Computed values

With r2SCAN, we obtain for Zr5C3As2 (space group R-3m) a shear modulus G of 116 GPa, a Young's modulus of 286 GPa, a Poisson ratio of 0.24, a crystal density of 6.76 g/cc, a modulus of hydrostatic compression of 179 GPa and an A^U of 0.20.
Calculations on tetragonal TaRuRh2 (space group P4/mmm, tetragonal) with r2SCAN yield a shear modulus G of 161 GPa, a Young's modulus of 407 GPa, a Poisson ratio of 0.27, a crystal density of 14 g/cc, a modulus of hydrostatic compression of 291 GPa and an A^U of 0.61.
With r2SCAN, we obtain for tetragonal LaNiN (space group P4_2/mmc, tetragonal) a shear modulus G of 47.0 GPa, a Young's modulus of 126 GPa, a Poisson ratio of 0.34, a crystal density of 7.12 g/cc, a modulus of hydrostatic compression of 132 GPa and an A^U of 0.81.
Calculations on orthorhombic Ti8Ir7Al15 (space group Imm2, orthorhombic) with r2SCAN yield a shear modulus G of 100 GPa, a Young's modulus of 252 GPa, a Poisson ratio of 0.26, a crystal density of 7.85 g/cc, a modulus of hydrostatic compression of 175 GPa and an A^U of 0.09.
Calculations on orthorhombic Sr2ZrO4 (space group Pbam, orthorhombic) with r2SCAN yield a shear modulus G of 61.8 GPa, a Young's modulus of 158 GPa, a Poisson ratio of 0.28, a crystal density of 5.23 g/cc, a modulus of hydrostatic compression of 119 GPa and an A^U of 0.44.
With r²SCAN+rVV10, we obtain for triclinic C7H11N3O2S (space group P-1, triclinic) a shear modulus G of 7.4 GPa, a Young's modulus of 19.3 GPa, a Poisson ratio of 0.30, a crystal density of 1.57 g/cc, a modulus of hydrostatic compression of 14.6 GPa and an A^U of 10.
With r2SCAN, we obtain for orthorhombic SrNiN (space group Pnma, orthorhombic) a shear modulus G of 37.3 GPa, a Young's modulus of 96.2 GPa, a Poisson ratio of 0.29, a crystal density of 5.11 g/cc, a modulus of hydrostatic compression of 75.4 GPa and an A^U of 0.17.
Calculations on VMoSi4 (space group C2/m) with r2SCAN yield a shear modulus G of 165 GPa, a Young's modulus of 389 GPa, a Poisson ratio of 0.18, a crystal density of 5.53 g/cc, a modulus of hydrostatic compression of 201 GPa and an A^U of 0.95.
Calculations on trigonal Ti4Sn2CN (space group P-3m1, trigonal) with r2SCAN yield a shear modulus G of 90.4 GPa, a Young's modulus of 224 GPa, a Poisson ratio of 0.24, a crystal density of 6.44 g/cc, a modulus of hydrostatic compression of 143 GPa and an A^U of 0.03.
Calculations on SrIr2Zn3 (space group Cmcm) with r2SCAN yield a shear modulus G of 32.3 GPa, a Young's modulus of 87.5 GPa, a Poisson ratio of 0.36, a crystal density of 9.96 g/cc, a modulus of hydrostatic compression of 98.5 GPa and an A^U of 2.6.
With r²SCAN+rVV10, we obtain for rhombohedral CaBi2S4 (space group R-3m, rhombohedral) a shear modulus G of 23.7 GPa, a Young's modulus of 59.0 GPa, a Poisson ratio of 0.25, a crystal density of 5.48 g/cc, a modulus of hydrostatic compression of 35.3 GPa and an A^U of 1.3.
With r2SCAN, we obtain for triclinic LaIrO5 (space group P-1, triclinic) a shear modulus G of 31.1 GPa, a Young's modulus of 80.9 GPa, a Poisson ratio of 0.30, a crystal density of 6.62 g/cc, a modulus of hydrostatic compression of 60.7 GPa and an A^U of 22.